First-principles data

Within the RPA on formation and cohesion (on r²SCAN's orbitals), Ti4CO4 in C2/m, #12 (remark: from hcp Ti) is found to have a formation energy by the RPA of -2.55 eV per atom. Within r²SCAN+rVV10, InScBa3N4 in P21/m, #11 is found to have a net magnetic moment of 0.00 μB per atom. Within r2SCAN, MoCo3N4 in P-43m, #215 is found to have a bulk modulus of 139 GPa. The (10-11) surface of MgTi3V9O16 in R-3m was studied in r²SCAN+U (remark: may be polar), where its surface energy equals 1.71 J/m². As measured, C (diamond, Fd-3m) has a formation enthalpy of 0.45 kcal/mol (298.16 K, relative to graphite). Within r2SCAN, C in Fd-3m (no spin) is found to have a formation energy of 0.11 eV per atom. Within r²SCAN+U, V3Mg4O7 in I4/mmm, #139 is found to have a net magnetic moment of 0.00 μB per atom. Within r2SCAN, Sc2YGe in P42/n, #86 is found to have a formation energy of -0.57 eV per atom. V2OCl4 in P42/mmc, #131 was studied in r²SCAN+U+rVV10, where its theoretical least direct gap equals 1.46 eV. NbInO3 in Pm-3m, #221 was studied in r2SCAN, where its theoretical band gap equals 0.00 eV. Within r2SCAN, ZrBeTe in Cmcm, #63 is found to have a density of 5.96 g/cm³, an energy above competing phases of 5 meV/atom and a states at Fermi level of 0.23 per eV per atom. NbTi2NiN5 in Cmcm, #63 was studied in r2SCAN, where its formation energy equals -1.11 eV per atom. Within r²SCAN+rVV10, MoNbZrS5 in Pc, #7 is found to have a density of 4.89 g/cm³, an energy above competing phases of 13 meV/atom and a cohesive energy of 5.65 eV/atom.